formula  system  theory  remark  mean optical dielectric constant
monoclinic (P21/c) ZrO2 with Ga on 6.25% of the cation sites and Ta on 6.25% of the cation sites  stress-free, one quasi-random Zr28Ga2Ta2O64 cell  HSE  not checked against measurements  4.52
tetragonal (P42/nmc) ZrO2 with Gd on 6.25% of the cation sites and compensating vacancies on 1.56% of the O sites  clamped to the polar phase's (111) plane at +2% biaxial strain, in its own lowest orientation, one quasi-random Zr30Gd2O63 cell  LDA  not checked against measurements; the tetragonal cell is distorted, and is tetragonal only on average  5.45
P42/nmc tetragonal HfO2, Al on 6.25% of cation sites, compensating O vacancies on 1.56% of O sites  coherent with the (111) plane of the polar phase at +3% biaxial strain, in its own most stable orientation, one SQS supercell (Hf30Al2O63)  LDA  not checked against measurements; the tetragonal cell is distorted, and is tetragonal only on average  4.99
polar orthorhombic (Pca21) ZrO2 with Yb on 18.8% of the cation sites and compensating vacancies on 4.69% of the O sites  stress-free, Zr26Yb6O61 SQS supercell, one configuration  r²SCAN  not checked against measurements; the polar phase is strongly distorted  4.78
N-substituted m-phase Hf0.5Zr0.5O2 (P21/c) with an anion-site N fraction of 9.38% and a compensating O-vacancy fraction of 4.69%  stress-free, Hf16Zr16O55N6 SQS supercell, one configuration  r²SCAN+rVV10  not checked against measurements  4.95
t-HfO2 (space group P42/nmc) co-doped with 12.5% Y and 6.25% Ce on cation sites plus 3.12% compensating V_O per O site  stress-free, Hf26Y4Ce2O62 SQS supercell, one configuration  GGA-PBEsol  not checked against measurements; the tetragonal cell is distorted, and is tetragonal only on average  5.22
t-Hf0.5Zr0.5O2 (space group P42/nmc) co-doped with 3.12% Gd and 3.12% Ga on cation sites plus 1.56% compensating V_O per O site  stress-free, Hf15Zr15GdGaO63 SQS supercell, one configuration  LDA  not checked against measurements  5.32
monoclinic (P21/c) HfO2 with La on 12.5% of the cation sites and Ta on 12.5% of the cation sites  stress-free, one quasi-random Hf24La4Ta4O64 cell  GGA-PBEsol  not checked against measurements  5.11
P21/c HfO2 co-doped with 6.25% Y and 3.12% Ti on the cation sublattice, charge-compensated by vacancies on 1.56% of O sites  stress-free, Hf29Y2TiO63 SQS supercell, one configuration  LDA  not checked against measurements  4.96
polar orthorhombic (Pca21) ZrO2 with Yb on 12.5% of the cation sites and compensating vacancies on 3.12% of the O sites  stress-free, Zr28Yb4O62 SQS supercell, one configuration  HSE  not checked against measurements; the polar phase is strongly distorted  4.53
monoclinic (P21/c) ZrO2 with Si on 12.5% of the cation sites, with the dopants filling adjacent cation planes in turn, normal to the polar phase's c axis  stress-free, Zr28Si4O64 cell  GGA-PBEsol  not checked against measurements; the monoclinic phase is strongly distorted  5.10
6.25 cat.% Al-doped ZrO2 in the m-phase (P21/c) with 1.56% of its O sites vacant for charge balance and the dopants progressively filling adjoining cation layers perpendicular to the b direction of the ferroelectric cell  relaxed lattice, Zr30Al2O63 simulation cell  GGA-PBEsol  not checked against measurements  5.16
tetragonal (P42/nmc) HfO2 with Al on 12.5% of the cation sites, Ce on 6.25% of the cation sites and compensating vacancies on 3.12% of the O sites  stress-free, one quasi-random Hf26Al4Ce2O62 cell  r²SCAN  not checked against measurements; the tetragonal cell is distorted, and is tetragonal only on average  4.61
tetragonal (P42/nmc) HfO2 with W on 6.25% of the cation sites and compensating vacancies on 3.12% of the cation sites  stress-free, one quasi-random Hf29W2O64 cell  LDA  not checked against measurements; the tetragonal cell is distorted, and is tetragonal only on average; the cell is held, and may deform if free  5.22
polar orthorhombic (Pca21) Hf0.5Zr0.5O2 with N on 1.56% of the anion sites and F on 1.56% of the anion sites  stress-free, one quasi-random Hf16Zr16O62NF cell  r²SCAN  not checked against measurements  4.89
Hf0.5Zr0.5O2 in the polar orthorhombic Pca2_1 structure with Gd replacing 3.12% and Sc replacing 3.12% of the cations, charge-balanced by vacancies on 1.56% of the O sites  stress-free, Hf15Zr15GdScO63 SQS supercell, one configuration  r²SCAN+rVV10  not checked against measurements  4.85
t-phase HfO2 (space group P42/nmc)  in-plane lattice fixed to the polar phase's (001) plane at 0% biaxial strain, most stable orientation of this phase  r²SCAN+rVV10  not checked against measurements  4.75
ferroelectric orthorhombic phase of HfO2 with 50% Zr on cation sites, the dopants filling neighbouring cation layers perpendicular to [010] one after another  relaxed lattice, Hf16Zr16O64 simulation cell  HSE  not checked against measurements  4.56
tetragonal (P42/nmc) Hf0.5Zr0.5O2 with Mo on 12.5% of the cation sites and compensating vacancies on 6.25% of the cation sites  stress-free, one quasi-random Zr14Hf12Mo4O64 cell  GGA-PBEsol  not checked against measurements; the tetragonal cell is distorted, and is tetragonal only on average  5.57
P21/c monoclinic phase of Hf0.5Zr0.5O2 with Ga dopants on 6.25% of cation sites and Ta co-dopants on 6.25%  stress-free, Hf14Zr14Ga2Ta2O64 SQS supercell, one configuration  r²SCAN  not checked against measurements  4.73
P42/nmc tetragonal ZrO2, Ba on 3.12% of cation sites, compensating O vacancies on 1.56% of O sites  stress-free, Zr31BaO63 SQS supercell, one configuration  r²SCAN  not checked against measurements; the cell is held, and may deform if free  5.02
P42/nmc tetragonal ZrO2, Al on 18.8% of cation sites, compensating O vacancies on 4.69% of O sites  stress-free, Zr26Al6O61 SQS supercell, one configuration  LDA  not checked against measurements; the tetragonal cell is distorted, and is tetragonal only on average  5.05
tetragonal (P42/nmc) HfO2 with Gd on 6.25% of the cation sites, Si on 3.12% of the cation sites and compensating vacancies on 1.56% of the O sites  stress-free, one quasi-random Hf29Gd2SiO63 cell  LDA  not checked against measurements; the cell is held, and may deform if free  5.10
t-phase ZrO2 (space group P42/nmc) with 6.25 cation% Ce  stress-free, Zr30Ce2O64 SQS supercell, one configuration  r²SCAN  not checked against measurements  5.21
polar orthorhombic (Pca21) HfO2 with Al on 12.5% of the cation sites and compensating vacancies on 3.12% of the O sites, with the dopants filling adjacent cation planes in turn, normal to the polar phase's a axis  stress-free, Hf28Al4O62 cell  r²SCAN  not checked against measurements; the polar phase is strongly distorted  4.44
P42/nmc tetragonal ZrO2, Ga on 6.25% of cation sites, compensating O vacancies on 1.56% of O sites  coherent with the (001) plane of the polar phase at -2% biaxial strain, in its own most stable orientation, one SQS supercell (Zr30Ga2O63)  r²SCAN  not checked against measurements  5.02
tetragonal P42/nmc HfO2 with Gd and Nb substituting 12.5% and 12.5% of the cations, respectively  stress-free, Hf24Gd4Nb4O64 SQS supercell, one configuration  HSE  not checked against measurements; the tetragonal cell is distorted, and is tetragonal only on average  4.51
ZrO2:Ti (Pca2₁, Ti on 6.25% of cation sites)  stress-free, Zr30Ti2O64 SQS supercell, one configuration  r²SCAN  not checked against measurements  5.13
t-HfO2 (space group P42/nmc) co-doped with 6.25% Gd and 3.12% Ce on cation sites plus 1.56% compensating V_O per O site  stress-free, Hf29Gd2CeO63 SQS supercell, one configuration  LDA  not checked against measurements; the cell is held, and may deform if free  5.25
HfO2 (polar orthorhombic, No. 29) doped with Sc and Nb on 6.25% and 6.25% of the cation sites respectively  stress-free, Hf28Sc2Nb2O64 SQS supercell, one configuration  GGA-PBEsol  not checked against measurements  5.28
Lu-doped m-ZrO2 (P21/c), 6.25 cat% Lu, with 1.56% compensating O vacancies  stress-free, Zr30Lu2O63 SQS supercell, one configuration  GGA-PBEsol  not checked against measurements  5.22
Dy-doped m-ZrO2 (P21/c), 18.8 cat% Dy, with 4.69% compensating O vacancies  stress-free, Zr26Dy6O61 SQS supercell, one configuration  GGA-PBEsol  not checked against measurements  5.03